First-principles data

## TiSi3O8 [P3m1]
HSE results
remark: doubtful: the cell and its end members may not have kept one structure
energy of mixing from SiO2 and TiO2 in the P63/mmc structure: 23.84 meV/atom